Computed values

Q: What does DFT-HSE06 give for vanadium oxytrifluoride(001) surface (P2_1/c) (terminated by F over O, from the bulk band edges)?
A: The electron affinity is 5.8 eV.

Task: estimate the r2SCAN+U result for Co2F7K3(100) surface (C2) (terminated by F over K).
Answer: change in distance of the outermost F atoms from the slab midplane on relaxation -0.01 Å

Q: What does r2SCAN with HSE06 band edges give for a missing Er atom (VEr) in Er3K4O8Sc (R-3m)?
A: The ZPL of the conduction-band-to-defect transition (initial charge state -2) is 3.41 eV, the lattice relaxation energy for electron capture by the -2 charge state is 1.14 eV, the average phonon energy for electron capture in charge state -2 is 42 meV, the Huang–Rhys factor (lower bound) for electron capture in the -2 charge state is 26.9, the classical nonradiative multiphonon (NMP) barrier for electron capture in charge state -2 is 1.13 eV and the luminescence band maximum for radiative capture of an electron by the defect with charge -2 is 2.27 eV.

Task: estimate the r2SCAN+rVV10 with HSE06 band edges result for antisite Te on the In sublattice (TeIn) in InScTe3 (Cmc2_1).
Answer: no. of unpaired electrons for defect charge +1 0.00, no. of unpaired electrons for defect charge 0 1 and no. of unpaired electrons for defect charge -1 0.00

Task: estimate the DFT-r2SCAN result for BaO4Sn3(11-20) surface (P-62c) (terminated by Sn over Sn and 2 O, from the bulk band edges).
Answer: VBM depth below vacuum 5.2 eV

Task: estimate the DFT-r2SCAN result for Ba4CaMg(101) surface (P4/mmm) (terminated by Ba over Ba and CaMg).
Answer: change in distance of the outermost Ba atoms from the slab midplane on relaxation -0.08 Å

Task: estimate the DFT-r2SCAN result for B4C3Ni4Y3 (I4/mmm).
Answer: first-neighbor distance r(B–C) 1.49 Å, first-neighbor distance r(Ni–B) 2.07 Å and first-neighbor distance r(Y–C) 2.45 Å

Q: What does r2SCAN with HSE06 band edges give for an Ir self-interstitial (Ir_i) in iridium(III) sulfide (Pbcn)?
A: The acceptor ionization energy (0/−1) is 1.23 eV and the (0/−1) level's depth below the conduction band minimum is 0.55 eV.

Task: estimate the r2SCAN with HSE06 band edges result for interstitial As (As_i) in zinc-blende GeSi (in the growth environment that most promotes this defect).
Answer: formation energy with the Fermi level at midgap 4.14 eV

Q: What does CCSD(T) embedded in RPA+ give for v_Ca migration in rock-salt calcium sulfide (doubly negative) (remark: not checked against measurements)?
A: The single-hop diffusion barrier at the shortest hop distance of 4.03 Å is 1.98 eV.

Task: estimate the r2SCAN with HSE06 band edges result for a La self-interstitial (La_i) in hexagonal lanthanum oxide (P-3m1) (in the growth environment that most promotes this defect) (remark: further charges may be stable).
Answer: E_f(q = +4, E_F = E_VBM) -7.86 eV, E_f(q = +3, E_F = E_VBM) -7.34 eV and E_f(q = +2, E_F = E_VBM) -3.38 eV

Task: estimate the DFT-HSE06 result for the (01-12) surface plane of natrotantite (Na2O11Ta4) (terminated by 0.5 Na (out of NaO) over O, 2 O, Ta, O, Ta, O, Ta, 2 O, O, NaO and TaO, from the bulk band edges).
Answer: VBM depth below vacuum 8.5 eV

Q: What does r2SCAN+rVV10 with HSE06 band edges give for a substitutional Be impurity at the Mo site (BeMo) in 2H-molybdenum disulfide (in the growth environment that most promotes this defect) (remark: further charges may be stable)?
A: The formation energy with the Fermi level at midgap is 3.97 eV.

Task: estimate the DFT-HSE06 result for the complex formed by a substitutional Ca impurity at the Al site and a missing Al atom (CaAl–VAl) in wurtzite aluminum nitride (P6_3mc) (remark: the host may rearrange around Ca_Al–v_Al(0); the host may rearrange around Ca_Al–v_Al(-1); Ca_Al–v_Al can rearrange into a lower defect).
Answer: acceptor ionization energy (0/−1) 2.09 eV and (0/−1) level's depth below the conduction band minimum 3.51 eV

Task: estimate the r2SCAN+rVV10 result for the (101) surface of BiS2 (P21) (ending in S over Bi, from the bulk band edges).
Answer: electron affinity 4.2 eV

Task: estimate the DFT-r2SCAN result for N on O's site next to Zr on Ga's site in beta-Ga2O3 (C2/m) (remark: N_O–Zr_Ga(+5) may not be converged; the host may rearrange around N_O–Zr_Ga(+5)).
Answer: (+5/+2) level relative to the valence band maximum -0.48 eV